orthorhombic PbCdSn2TeSe3 (Pmmm, no. 47) was studied in MS-PBEl, where its energy of formation equals -0.4 eV per atom.
trigonal HfTiBr6 (P-31m, no. 162) was studied in DFT-LDA (remark: doubtful), where its largest spin moment on one atom equals 0.348 μB.
A (110) film of IrNiCuAl (approximately 8 Å thick, with Pt on the outermost Al sites) was studied in DFT-LDA, where its computed band gap equals 0.0 eV.
Within HSE06 hybrid DFT, Cu replacing Ta in M'-type yttrium tantalate (sublattice concentration 1/4) is found to have a lattice constant a of 5.069 Å, a lattice constant b of 5.446 Å, a lattice constant c of 5.280 Å, a mean distance from the doped site to its 6 nearest neighbours of 1.904 Å and a change in volume per atom of -1.738 %.
Sb replacing Se (site 2 of 3) in monoclinic Ba6SSe5 (C2/m, no. 12) (sublattice concentration 1/20) was studied in r2SCAN meta-GGA, where its lattice constant a equals 8.092 Å, its lattice constant b equals 14.09 Å, its lattice constant c equals 8.140 Å, its mean distance from the doped site to its 6 nearest neighbours equals 3.447 Å and its change in volume per atom equals 0.962 %.
A (100) slab of orthorhombic Zn3STe2 (Imm2, no. 44) (12.4-Å-thick slab) was studied in SevenNet-0+D3(BJ) (machine-learned potential), where its surface energy equals 0.4 J/m².
A neutral Al-site vacancy in tetragonal RuCuAl4 (I4/mmm, no. 139) (24 atoms per supercell) was studied in r²SCAN+rVV10, where its density of states within about 0.4 eV of the Fermi level equals 0.407 states/eV per atom.
A neutral Co vacancy in Y2CoNiO6 (R-3) (40-atom cell) was studied in r²SCAN+rVV10, where its net spin moment of the cell equals 7 μB and its largest spin moment on one atom equals 1.521 μB.
Within GW (G0W0 from r²SCAN), orthorhombic RhAsTe (Pca2_1, no. 29) is found to have a computed smallest direct gap of 1.505 eV.
Within DFT (PBEsol), a neutral monovacancy in body-centered cubic strontium (32 atoms per supercell) is found to have a density of states within about 0.4 eV of the Fermi level of 1.404 states/eV per atom.
A (010) slab of monoclinic Sc3NO3 (P2_1/m, no. 11) (4.7-Å-thick slab) was studied in HSE12, where its computed band gap equals 3.7 eV.
Zn replacing Cr in orthorhombic chromium antimony triselenide (Pnma, no. 62) (sublattice concentration 1/8) was studied in mBEEF (remark: doubtful: it includes the strain energy of another functional's geometry), where its substitution energy equals 1.7 eV.
Within HSE06+D3(BJ), Br replacing S (site 3 of 7) in triclinic TaW3S7Te (P1, no. 1) (sublattice concentration 1/14) is found to have a density of states within about 0.4 eV of the Fermi level of 0.150 states/eV per atom.
Within EAM (force field), Au5Ag2Cu (I4/mmm) is found to have a shear modulus (Hill average) of 35.32 GPa, a Young's modulus (Hill average) of 97.92 GPa, an elastic constant C11 of 172.1 GPa, an elastic constant C12 of 135.8 GPa, an elastic constant C13 of 128.2 GPa and an elastic constant C33 of 165.4 GPa.
O replacing Cl in cubic CuH3NCl (I2_13, no. 199) (sublattice concentration 1/8) was studied in DFT (PBEsol), where its substitution energy equals 1.5 eV.
Within DFT (PBEsol), Pb4MgS5 (I4) is found to have a hole mass (harmonic mean over directions) of 0.273 m_e.
Within HSEsol, a neutral Bi-site vacancy (site 1 of 3) in monoclinic RhAu2Bi4 (C2/m, no. 12) (28 atoms per supercell) is found to have a density of states within about 0.4 eV of the Fermi level of 0.435 states/eV per atom.
Within SevenNet-0+D3(BJ) (machine-learned potential), a neutral In-site vacancy (site 2 of 2) in rhombohedral In2Ga2S3Se (R3m, no. 160) (32-atom host supercell, chemical potentials taken from the elemental phases) is found to have a defect formation energy of 2.3 eV.
Within r2SCAN meta-GGA, a (100) slab of tetragonal Cd2SeTe (P4/nmm, no. 129) (6.2-Å-thick slab) is found to have a surface energy of 0.5 J/m².
Within HSE06 hybrid DFT, a (010) slab of orthorhombic MgHgS2 (Pna2_1, no. 33) (12.2-Å-thick slab) is found to have a mean distance to the nearest neighbour of 2.435 Å, a distance between the film's outermost nuclei of 10.57 Å and a shortest distance between two atoms of 2.358 Å.
Within GFN1-xTB (tight binding), Ge replacing Nb in 2H-niobium disulfide (sublattice concentration 1/8) (remark: doubtful: it relaxed to a cell whose proportions differ from the given one's by over 8%) is found to have a density of states within about 0.4 eV of the Fermi level of 0.944 states/eV per atom.
Within optPBE-vdW, a (100) slab of orthorhombic CsCuS (Cmcm, no. 63) (10.5-Å-thick slab) is found to have an electron affinity of 1.8 eV.
Er replacing Mg (4-fold site) in trigonal Mg3Nb6O11 (P-3m1, no. 164) (sublattice concentration 1/6) was studied in PBEsol+DMFT, where its largest lasting moment of a d shell in the paramagnet equals 0.097 μB and its largest instantaneous moment of a d shell equals 1.536 μB.
A neutral Sn-site vacancy (site 1 of 2) in trigonal RbKSn2Bi2 (P3m1, no. 156) (24-atom host supercell, chemical potentials taken from the elemental phases) was studied in r²SCAN+rVV10 (remark: doubtful), where its defect formation energy equals 1.4 eV.